Compound  Case  Functional  Remark  Trap energy E_T − E_v in In0.5Ga0.5As band-edge reference, vertical transition +2 → +1 [eV]  Franck-Condon shift in the final state of the +2 → +1 charge transition [eV]  ΔQ = (Σ m_i ΔR_i²)^½ between charge states +2 and +1 [amu^½ Å]
Ga substituting for As near the interface of Al2O3 with the cation-terminated In0.5Ga0.5As(001) surface  site bound to 2 Ga and 2 In in In0.5Ga0.5As, 7.9 Å from interface 2, where its lower cation-terminated (001) face meets Al2O3  HSE  one site in one model; one charge is only metastable; not converged with the cell's size; this method missed its lab check  -0.09  0.23  3.5